Q: What does GGA-PBEsol give for the asymmetric Σ75 grain boundary (3 4̄ 0)/(2 1̄1 10) (52.2°) of Cu (fcc) with F at the interface (lowest arrangement found, 4.17 solute atoms per nm²) (remark: not checked against measurements; the solute changed the boundary's structure)?
A: The segregation energy from its most stable site in bulk Cu, mean per solute atom (negative if bound) is -1.43 eV.